Crystal & Symmetry & Case & Theory & Remark & Substitution energy [eV] \\
\hline
Y3Cu8Ga & Cm & Zn substituting for Cu (site 2 of 4), 1 in 24 & DFT (PBEsol) & - & -0.21 \\
AlInZnTe$_4$ & No. 82 & Hf$_{\mathrm{In}}$ center, 1 in 5 & DFT (PBEsol) & - & 0.73 \\
Bi$_2$Sr$_5$O$_2$ & No. 123 & Cl$_{\mathrm{O}}$ center, 1 in 8 & r2SCAN+D3(BJ) & - & 2.12 \\
Ni$_2$B & No. 140 & Hf$_{\mathrm{Ni}}$ center, 1 in 16 & DFT (r2SCAN) & - & -0.01 \\
β′-Mg$_9$Si$_5$ & - & Ga$_{\mathrm{Si}}$ center (site 2 of 3), 1 in 10 & DFT (r2SCAN) & - & 0.19 \\
Ga$_3$In$_4$ScN$_8$ & No. 8 & Zn$_{\mathrm{In}}$ center (site 2 of 4), 1 in 8 & DFT (r2SCAN) & - & 1.31 \\
Al$_3$CuZr$_3$Ge$_2$ & No. 189 & Si$_{\mathrm{Ge}}$ center, 1 in 6 & PET-OMAD-S (machine-learned potential) & - & -0.24 \\
Ag$_2$Mo$_5$ & No. 139 & Cu$_{\mathrm{Ag}}$ center, 1 in 10 & MACE-MPA-0 (machine-learned potential) & - & -0.05 \\
RuPt2NiAl4 & I4/mmm & Au substituting for Ni, 1 in 4 & MACE-MPA-0 (machine-learned potential) & - & 0.78 \\
CoV$_3$ & No. 223 & Sb$_{\mathrm{Co}}$ center, 1 in 8 & hybrid DFT (HSE06) & - & 0.60 \\
Mn$_3$B$_2$O$_6$ & No. 58 & N$_{\mathrm{O}}$ center (site 2 of 2), 1 in 24 & DFT (r2SCAN) & not the ground state & 3.42 \\
Mg$_2$SiO$_4$ & No. 36 & Cd$_{\mathrm{Mg}}$ center (4-fold site), 1 in 20 & MACE-MPA-0 (machine-learned potential) & - & 3.91 \\
bromargyrite (AgBr) & - & Cl$_{\mathrm{Br}}$ center, 1 in 16 & DFT (r2SCAN) & - & -0.17 \\
Cu$_2$ScO$_4$ & No. 15 & Lu$_{\mathrm{Sc}}$ center, 1 in 4 & vdW-DF2 & doubtful: it includes the strain energy of another functional's geometry & -0.35 \\
Sn3Ge13 & Cm & Tl substituting for Sn (site 3 of 3), 1 in 6 & vdW-DF3-opt2 & doubtful: it includes the strain energy of another functional's geometry & 0.99 \\
Cu$_3$PtLa$_2$ & No. 69 & Au$_{\mathrm{Pt}}$ center, 1 in 6 & DFT (r2SCAN) & - & 0.64 \\
L12 TaIr3 & Pm-3m & Ag substituting for Ir, 1 in 24 & rev-vdW-DF2 & doubtful: it includes the strain energy of another functional's geometry & 2.03 \\
WCrMn4 & F-43m & Fe substituting for W, 1 in 4 & DFT (r2SCAN) & doubtful & 0.40 \\
Al$_6$Au$_3$Co & No. 156 & Cu$_{\mathrm{Au}}$ center (next to 7 Al), 1 in 12 & MS2 & doubtful: it includes the strain energy of another functional's geometry & 0.48 \\
4H(b)-TaSe$_2$ & - & Te$_{\mathrm{Se}}$ center (site 1 of 2), 1 in 24 & DFT (LDA) & doubtful: it includes the strain energy of another functional's geometry & 0.74 \\
ilmenite TiNiO$_3$ & No. 148 & Ir$_{\mathrm{Ni}}$ center, 1 in 8 & DFT (r2SCAN) & - & 3.23 \\
FeCaPN & No. 129 & Na$_{\mathrm{Ca}}$ center, 1 in 8 & DFT (PBEsol) & - & 2.35 \\
Ta2Se & P4/nmm & N substituting for Se, 1 in 8 & mBEEF & doubtful: it includes the strain energy of another functional's geometry & -0.34 \\
SbSI & C2/m & As substituting for S, 1 in 12 & r2SCAN+D3(BJ)-ATM & - & 1.69 \\
AlGa$_4$N$_5$ & No. 44 & C$_{\mathrm{N}}$ center (next to 4 Ga), 1 in 25 & hybrid DFT (HSE06) & doubtful: it includes the strain energy of another functional's geometry & 4.29 \\
AuPt$_3$Sr$_2$Si$_4$ & No. 115 & Li$_{\mathrm{Au}}$ center, 1 in 4 & DFT (r2SCAN) & - & -0.09 \\
AlGa$_3$As$_4$ & No. 160 & Si$_{\mathrm{Al}}$ center (site 2 of 2), 1 in 6 & DFT (PBEsol) & doubtful: it relaxed to a cell whose proportions differ from the given one's by over 8% & 1.59 \\
Mn5Si3-type Ti$_5$Si$_3$ & - & Pt$_{\mathrm{Si}}$ center, 1 in 12 & DFT (PBEsol) & - & 0.68 \\
15R-ZnS & - & Au$_{\mathrm{Zn}}$ center (site 4 of 5), 1 in 15 & r2SCAN+rVV10 & - & 3.13 \\
Sn$_3$ZrSe$_8$ & No. 10 & In$_{\mathrm{Sn}}$ center (site 1 of 2), 1 in 9 & HSE06+D3(BJ) & doubtful: it includes the strain energy of another functional's geometry & 0.62 \\
cubic Laves phase Cr$_2$Nb & - & Sb$_{\mathrm{Cr}}$ center, 1 in 16 & BLYP & doubtful: it includes the strain energy of another functional's geometry & 0.67 \\
InSr$_2$ & No. 157 & Mg$_{\mathrm{In}}$ center (6-fold site), 1 in 9 & OFR2 & doubtful: it includes the strain energy of another functional's geometry & 1.34 \\